compound & system & method & remark & quadrupole coupling C_Q of ⁷¹Ga [MHz] \\
\hline
amorphous InGaZnO₄ generated with a cooling rate of 270 K/ps & Ga atom (bonded to 4 O; 3.93 Å from the defect) at interstitial H (charge +1; as a hydroxyl; nearest metals Zn at 2.3 Å, Zn at 2.4 Å, Ga at 2.5 Å, Ga at 2.8 Å and In at 3.2 Å) & HSE06 on r2SCAN geometries & such values missed their lab check; a learned potential made the glass & -22.7 \\
a-Ga₂O₃ & Ga atom (bonded to 4 O at 1.78 to 1.88 Å), sample 3, generated by quenching, no defect introduced & LAK on r2SCAN geometries & such values missed their lab check; a learned potential made the glass; the sign means little, as η is near 1 & 17.2 \\